[LDA] Ti₃Pb (P6₃/mmc), (0001) face, 7.1 Å film: work function φ = 4.04 eV
[PBE+D3(BJ)] SnGeSe₃S (Pm): excess enthalpy over a mechanical mixture of P2/m SnGeSe₄ and P2/m SnGeS₄ = 10.89 meV per atom
[PBE+D3] rock-salt RbBr (Fm-3m), (110) surface, 14.5 Å film (remark: doubtful: it includes the strain energy of another functional's geometry): surface energy per unit area = 0.39 J/m^2
[PBEsol] B1 sodium fluoride, (001) face, 9.3 Å film: mean nearest-neighbour distance = 2.311 Å, slab thickness between the outermost nuclei = 6.973 Å, minimum interatomic distance = 2.305 Å
[HSE06@PBE] Al2SeS, sheet (remark: doubtful): ionization potential (IP) = 6.49 eV
[PBE] CoCuTe₄ (P2₁/c), (001) face, 6.3 Å film (remark: doubtful: it includes the strain energy of another functional's geometry): surface energy per unit area = 0.24 J/m^2
[LDA] AlGaS₃ (R3c): D_calc = 3.723 g/cm^3, mean nearest-neighbour distance = 2.364 Å, lattice parameter a = 6.041 Å, lattice constant c = 16.33 Å, average distance d_avg from Al to the 6 nearest atoms = 2.394 Å
[PBE] ScInAl₂N₄ (P2/m), neutral N-site vacancy (next to 3 Al, 1 In and 2 Sc), 32-atom cell, from the pure elements: formation energy E_f = 3.19 eV
[PBE] Pt (Fm-3m), neutral N interstitial, 27-atom cell, from the pure elements: formation energy E_f = 2.46 eV
[PBE] SnSi₂Ge₃ (Imm2) (remark: doubtful: the gap is so narrow that the bands may be inverted): average electron effective mass = 0.12 m₀
[PBEsol] CdZn₄S₅ (R3m), (112̄0) face, 7.7 Å film: ionization potential (IP) = 6.14 eV
[rigid-ion Morse (force field)] ScAlO3 (R3c): compression modulus = 211 GPa; vs lab value: ScAlO3 (orthorhombic perovskite, Pnma): bulk modulus = 232 GPa (298 K)
[PBEsol+D3(BJ)] B1 zinc oxide, (001) face, 10.7 Å film: ionization potential (IP) = 4.85 eV; vs lab value: ZnO (P63mc): ionisation energy = 7.92 eV
[PBE] YScTa₂O₈ (P1) (remark: doubtful): directionally averaged hole effective mass (harmonic mean) = 3.648 m₀
[PBE] D0a Cu₃Al, (001) face, 4.6 Å film (remark: doubtful): D(E) averaged from about 0.2 eV below to about 0.2 eV above EF = 0.367 states/eV per atom
[PBE] GeAlAsSe (P4/mmm), (110) face, 13.7 Å film: work function φ = 4.16 eV
[PBEsol] tetragonal LaC2 (I4/mmm), (110) surface, 8.3 Å film: work function φ = 2.57 eV
[LDA] chromium sulfide bromide (CrSBr) (Pmmn), 2D sheet, 2 layers: maximum local spin moment = 2.712 μ_B
[LDA] orthorhombic NiGe (Pnma), (010) surface, 5.1 Å film: surface energy per unit area = 1.83 J/m^2
[SevenNet-0 (machine-learned potential)] Al₂Ga₂NAs₃ (C2): volume per atom = 19.9 A^3/atom
[r2SCAN] MoCo (P4/mmm), (101) face, 17.0 Å film: D(E) averaged from about 0.2 eV below to about 0.2 eV above EF = 0.781 states/eV per atom
[PBE] hexagonal LiO (P63/mmc), (11-20) surface, 4.7 Å film: ionization potential (IP) = 4.42 eV
[PBEsol] Ga₅AlN₄P₂ (P3m1) (remark: doubtful: it includes the strain energy of another functional's geometry): heat of formation = -0.42 eV/atom
[r2SCAN] Ta₂WMo₃ (Amm2): calculated electronic band gap = 0.00 eV
[MACE-MPA-0 (machine-learned potential)] AlB₅O (C2/m): compression modulus = 186 GPa
[PBEsol] Zr2Ti3N5 (C2/m), neutral N vacancy (next to 2 Ti and 4 Zr), 30-atom cell: D(E) averaged from about 0.4 eV below to about 0.4 eV above EF = 0.414 states/eV per atom
[PBEsol] InScO₃ (C2/m), (100) face, 23.0 Å film: ionization potential (IP) = 6.20 eV
[PBEsol] MgZn₃O₄ (Pm), Ni-on-Zn substitution (site 2 of 6), 1 in 12: lattice parameter a = 5.552 Å, unit-cell parameter b = 3.246 Å, lattice constant c = 10.67 Å, mean distance between the dopant and its 4 nearest neighbours = 1.949 Å, per-atom volume change ΔV/V0 = -0.270 %
[r2SCAN] Al₆P₂Sb₃As (Cm) (remark: doubtful): directionally averaged hole effective mass (harmonic mean) = 0.334 m₀
[LDA] Ni₃Te₄ (C2/m) (remark: doubtful: it includes the strain energy of another functional's geometry): heat of formation = -0.20 eV/atom
[r2SCAN] Hf₃Ti₃C₂N₄ (Cm): D(E) averaged from about 0.4 eV below to about 0.4 eV above EF = 0.296 states/eV per atom
[PET-OMAD-S (machine-learned potential)] In₅GaP₃As₃ (Cm): longitudinal wave velocity of the polycrystalline aggregate = 4.364 km s⁻¹, S-wave velocity of the polycrystalline material = 2.352 km s⁻¹, θD from elastic constants = 264.4 K